{"compound": "4H-silicon carbide", "system": "arsenic–hydrogen complex (As(Si)–H(i)), cubic-like Si lattice site (k), N↑ − N↓ = 0 at charge +2 and 1 at charge +1 (moments in μB), local-minimum but not lowest-energy structure at charge +2", "method": "HSE06", "remark": "one charge is never the lowest (negative U); the pair isn't bound at some charges; the carrier changes its orbital on the way; one vibration describes it poorly; from an extrapolated curve; such barriers missed their lab check, and real ones can be far lower", "nonradiative electron capture barrier in the Marcus approximation, charge state +2 before capture [eV]": 0.04, "nonradiative hole capture barrier in the Marcus approximation, charge state +1 before capture [eV]": 0.01}
{"compound": "gaseous SeH(OEt)", "system": "name: ethoxohydridoselenium", "method": "G0W0@ωB97X-D3(BJ)//ωB97X-D3(BJ)", "vertical ionization energy from occupied level 1 (counted from the HOMO, degenerate levels as one) [eV]": 9.1, "vertical ionization energy from occupied level 2 (counted from the HOMO, degenerate levels as one) [eV]": 10.7, "vertical ionization energy from occupied level 3 (counted from the HOMO, degenerate levels as one) [eV]": 12.0, "vertical ionization energy from occupied level 4 (counted from the HOMO, degenerate levels as one) [eV]": 13.0, "vertical ionization energy from occupied level 5 (counted from the HOMO, degenerate levels as one) [eV]": 13.8, "vertical ionization energy from occupied level 6 (counted from the HOMO, degenerate levels as one) [eV]": 14.2}
{"compound": "gaseous Ga(NEtMe)2", "system": "name: bis(ethylmethylamido)gallium", "method": "G0W0@ωB97X-D3(BJ)//ωB97X-D3(BJ)", "remark": "not checked against measurements", "vertical ionization energy from occupied level 1 (counted from the HOMO, degenerate levels as one) [eV]": 7.2, "vertical ionization energy from occupied level 2 (counted from the HOMO, degenerate levels as one) [eV]": 7.9, "vertical ionization energy from occupied level 3 (counted from the HOMO, degenerate levels as one) [eV]": 8.3, "vertical ionization energy from occupied level 4 (counted from the HOMO, degenerate levels as one) [eV]": 8.6, "vertical ionization energy from occupied level 5 (counted from the HOMO, degenerate levels as one) [eV]": 10.8, "vertical ionization energy from occupied level 6 (counted from the HOMO, degenerate levels as one) [eV]": 11.1}
{"compound": "initial complex of SiH3N(CH3)2 with SnCl4 on the gas-phase ligand-exchange pathway to SiH2ClN(CH3)2 + SnHCl3", "system": "spin singlet", "method": "r²SCAN-D4//ωB97X-D3(BJ)", "remark": "not checked against measurements", "enthalpy minus the summed enthalpies of the isolated reactants, all at 298 K [kJ/mol]": -44.6}
{"compound": "SiO2/Si(001) stack under +1.5% biaxial strain (tensile)", "system": "O atom (bonded to 2 Si at 1.63 to 1.70 Å with an angle of 148°; 2.2 Å from the defect's centre; 1.8 Å into the Si from the interface) at a Si vacancy (charge 0; 2.1 Å into the Si from the interface) in a stack", "method": "PBEsol ΔSCF on HSE06 geometries", "remark": "atoms' shifts narrowly missed their lab check; one small model of the interface; atoms move off their sites; includes this model's interface dipole", "O 1s CLS vs. mean BE inside defect-free a-SiO2 [eV]": -1.84, "O 1s initial-state shift with respect to the average binding energy in the interior of the amorphous SiO2 without the defect [eV]": -0.20, "ΔBE(O 1s), final-state component, w.r.t. avg. BE inside defect-free a-SiO2 [eV]": -1.64}
{"compound": "OH-terminated α-cristobalite SiO2(101) with 4.9 single Si-OH groups per nm²", "system": "band of the symmetric Hf-C stretch of CH bonded to two C and Hf (mixed with the skeletal bend at Hf bonded to five C and three O; one mode per cell) at the reacting site before the step O-Hf(C5H5)(OH)2* + H2O → O-Hf(OH)3* + CpH (earlier: HfCp(NMe2)3 binds at O-H and loses NMe2 as HNMe2, then H2O replaces the grafted group's NMe2 with OH, releasing HNMe2 (twice)), cell area 1.6 nm²", "method": "rev-vdW-DF2", "remark": "not checked against measurements; less sure, as it couples to atoms that were held", "infrared band strength per cell for out-of-plane polarisation [km/mol]": 9.3}
{"compound": "undercoordinated C site (three Si neighbors, one dangling bond) to which O has been added near the boundary between SiO2 and the polar planes of 4H-SiC", "system": "1.0 Å inside 4H-SiC from interface 2, SiO2/4H-SiC on the (000-1) C face", "method": "HSE06", "remark": "one site in one model; the site was built around H, so may be tight; a lower structure may be missing; not checked against measurements", "energy released on binding a free O atom, with the defect in charge state +1 both before and after [eV]": 4.44, "energy released on binding a free O atom, with the defect in charge state 0 both before and after [eV]": 3.65, "energy gained on binding a free O atom with the Fermi level at the top of the 4H-SiC valence band [eV]": 4.25, "energy released on binding a free O atom with the Fermi level in the middle of the 4H-SiC band gap [eV]": 3.65}
{"compound": "bare GaN(10-10)", "system": "reaction ZnEt2 → ZnEt* + Et* (dissociative adsorption), 0.99 nm² cell", "method": "RPBE//r²SCAN+rVV10", "remark": "not checked against measurements", "reaction energy relative to the separated reactants [eV]": -1.38, "reaction energy referenced to the separated reactants, for the most favorable site found [eV]": -1.25}
{"compound": "cubic Mo (molybdenum)", "space_group": "Im-3m", "system": "W-F pair (W on Mo's site and F off-centre on a vacant Mo site), 108-site cell, d_pair = 4.58 Å, site-to-site distance 4.46 Å, 1 host neighbor in common, CN(F–Mo) = 5", "method": "RPBE on rescaled r²SCAN geometries", "remark": "the same calculation in r2SCAN missed its lab check on indium's pairs in Cu and Ag; may include binding to the vacancy beside F", "E_bind (> 0 attractive, < 0 repulsive) [eV]": 0.007}
{"compound": "a shorted capacitor of polar (Pca21) Hf0.5Zr0.5O2 (001) between Ta-ended TaN(111) electrodes", "system": "8 cation planes thick, ordered alloy, rock-salt TaN strained to fit the film, abrupt single-domain model, polarization counted from cubic fluorite, with 1/2 O removed and 1/2 F added for each outermost cation at its top interface, polarized away from the top interface", "method": "HSE06 band edges on the r²SCAN+rVV10 line-up", "remark": "this method missed its lab check", "electron barrier Φe at the interface with negative bound polarization charge [eV]": 1.63, "EC − EF at the interface that the polarisation points towards [eV]": 2.19, "hole barrier Φh at the interface with negative bound polarization charge [eV]": 4.16, "hole Schottky barrier height with polarization pointing toward the interface [eV]": 3.60}
{"compound": "EtCp adlayer on Al/Ru-terminated RuAl(110)", "system": "surface cell area 1.77 nm²", "method": "rev-vdW-DF2", "remark": "not checked against measurements", "adsorbate formation energy averaged over the layer, 0.6 nm⁻², with chemical potentials set by CH4(g) and H2(g) [eV]": 5.16, "adsorbate formation energy averaged over the layer, 1.1 nm⁻², with chemical potentials set by CH4(g) and H2(g) [eV]": 5.16, "adsorbate formation energy averaged over the layer, 1.7 nm⁻², with chemical potentials set by CH4(g) and H2(g) [eV]": 5.17, "adsorbate formation energy averaged over the layer, 2.3 nm⁻², with chemical potentials set by CH4(g) and H2(g) [eV]": 5.29, "adsorbate formation energy averaged over the layer, 2.8 nm⁻², with chemical potentials set by CH4(g) and H2(g) [eV]": 5.57, "adsorbate formation energy averaged over the layer, 3.9 nm⁻², with chemical potentials set by CH4(g) and H2(g) [eV]": 5.96}
{"compound": "a bilayer of SnSSe (S-Sn-Se from the bottom) on PtSe2 sliding from AbC AcB to AbC BaC stacking", "system": "sites lettered from the bottom, anions in capitals, strained to a common lattice", "method": "optB86b-vdW", "remark": "not checked against measurements; rough, as the gap is nearly or fully closed", "electrostatic potential step change (top − bottom, in vacuum) [mV]": -241.6, "switchable 2D polarization (half the absolute change in out-of-plane dipole moment per unit area) [pC/m]": 1.070}
{"compound": "bare Cu(100)", "system": "ordered monolayer of the amine C6H7N (R-NH2 → RNH2*, R = phenyl), 4.51 molecules per nm², 2 per cell", "method": "rev-vdW-DF2", "remark": "not checked against measurements", "Φ_bare [eV]": 4.81}
{"compound": "bare θ-TaN(0001), ending in Ta", "system": "surface Ta atom (bonded to 3 N, and to O and C of the adsorbate; level with the adsorbate-free surface's top heavy atom; Ta-N 2.22 to 2.27 Å, Ta-adsorbate O 2.09 Å, Ta-adsorbate C 2.36 Å) beside reacted acetic acid (split into C2H3O (on Ta), O (on Ta) and H (on Ta)), surface concentration Γ = 1.12 nm⁻²", "method": "r²SCAN on r²SCAN+rVV10 geometries", "remark": "the surface is metastable, as it has a lower form; other products may be lower", "Q_Bader of Ta (ground state) [e]": 1.42, "Bader charge on Ta in the core-hole state, including the charge of the hole [e]": 0.85}
{"compound": "SiCl2(ads) → SiCl(ads) + Cl(ads) on Mo3Si(110) (Si termination, F precoverage 14.8 nm⁻²)", "system": "surface cell area 1.35 nm²", "method": "rev-vdW-DF2", "remark": "this method missed its lab check on clean surfaces' barriers; the layer has a lower arrangement that the search missed; the barrier may be too high, as the path starts above the reactants' lowest state; the surface itself rearranges; counts from the reactant's rearranged layer; the top may be too high, as its layer is in a higher form than the reactant's; may include a further rebuilding of the surface; only an estimate, as no saddle converged", "ΔΔE_TS (covered − clean, each vs. gas phase) [eV]": 1.60}
{"compound": "alpha-quartz germanium oxide", "space_group": "P3_121", "system": "hafnium–silicon complex (Hf(Ge)–Si(Ge)), charge 0, atom: O with 1 Si at 1.61 Å and 1 Hf at 1.94 Å, 1.6 Å from the defect", "method": "r²SCAN ΔSCF", "remark": "such values missed their lab check", "O 1s core-level binding energy shift from the defect-free crystal [eV]": -0.62, "initial-state component of the oxygen 1s XPS chemical shift, referenced to the defect-free host [eV]": -0.89, "final-state term of the O 1s CLS (referenced to the defect-free bulk) [eV]": 0.27}
{"compound": "ordered Hf0.5Zr0.5O2", "space_group": "Pc", "system": "aluminum–hydrogen complex (Al(Zr)–H(i)), polar orthorhombic phase, Hf and Zr in alternate (001) planes, charge -1, spin 1/2, about C1 symmetry, nucleus: Zr with 7 O at 2.06 to 2.28 Å, 3.47 Å from the atom with the most spin", "method": "DD-PBE0 on HSE06 geometries", "remark": "hardly checked against measurements for such a metal; this charge is never the stable one; much of the isotropic part may be the PAW potential's error; the isotropic part is numerically unsure by about 3 MHz; the orbital term is left out, and may be large; the isotropic part lacks core polarization", "isotropic component of the ⁹¹Zr hyperfine tensor [MHz]": 12.6}
{"compound": "cubic NbC (niobium(IV) carbide)", "space_group": "Fm-3m", "system": "silver interstitial defect", "method": "PBEsol on r²SCAN geometries", "remark": "not checked against measurements; the ideal crystal is unstable in this method; it pushes an atom of C off its site", "solution energy of Ag relative to bulk Ag [eV]": 8.56}
{"compound": "gas-phase silylation MoHCp(CO)3 + Si2H6 → Mo(SiH3)Cp(CO)3 + SiH4", "method": "PW6B95-D3(BJ)//ωB97X-D3(BJ)", "remark": "not checked against measurements", "ΔH‡ (298 K, singlet path, vs. separated reactants) [kJ/mol]": 244.5}
{"compound": "zinc-blende aluminium phosphide", "system": "fluorine interstitial defect, in the q = -1 charge state", "method": "HSE06", "distance between F and its 2 nearest Al neighbours [Å]": 2.02, "fluorine–aluminum separation for the 3rd to 4th closest neighbouring aluminum atoms [Å]": 2.42, "d(F–P) to the closest P atom [Å]": 2.73, "d(F–P) for the 2nd–5th nearest P atoms [Å]": 2.83, "F–P distance (6th nearest P atom) [Å]": 2.94}
{"compound": "bare β-Si3N4(0001)", "system": "Cl atom (bonded to N of the surface) of reacted ClF3 (split into Cl (on N) and 3 × F (on Si)), coverage 0.67 per nm²", "method": "r²SCAN ΔSCF on r²SCAN+rVV10 geometries", "remark": "its lab check passed, but had no case like this; the surface is metastable, as it has a lower form; other products may be lower; less sure, as electrons probably drifted into a level that the hole pulls down", "EB(Cl 2p3/2) (adsorbate-free surface E_vac = 0, calibrated to one experimental line) [eV]": 206.24}
{"compound": "InAl7N8", "space_group": "Cm", "system": "Pt on In's site, an ordered alloy, with chemical potentials relative to the elements of -1.88 eV for Pt and 0 eV for In", "method": "r²SCAN with HSE06 band edges", "remark": "not checked against measurements", "defect formation energy at the valence band maximum (q = +2) [eV]": 3.37, "defect formation energy at the valence band maximum (q = +1) [eV]": 4.26, "defect formation energy at the valence band maximum (q = 0) [eV]": 5.92, "defect formation energy at the valence band maximum (q = -1) [eV]": 8.79, "defect formation energy at the valence band maximum (q = -2) [eV]": 12.45, "formation energy ΔEf with the Fermi level at the center of the bandgap [eV]": 5.92}
{"compound": "InSb:Be (F-43m, N_Be = 9.0×10²⁰ cm⁻³, 6.25% of In sites)", "system": "neutral dopants in a periodic supercell, undoped r2SCAN+rVV10 lattice parameters", "method": "r2SCAN", "remark": "not checked against measurements", "change in Fermi level penetration into the valence band caused by the spin–orbit interaction (undoped host, rigid-band model, matched hole concentration) [eV]": 0.196}
{"compound": "zinc-blende GaAs", "space_group": "F-43m", "system": "O on As's site next to S on As's site, charge +1, spin 1/2, about Cs symmetry, nucleus: As with 4 Ga at 2.45 to 2.47 Å, 10.12 Å from the atom with the most spin", "method": "PBEsol on HSE06 geometries", "remark": "this charge is never the stable one", "Voronoi spin population of the atom [electrons]": 0.006}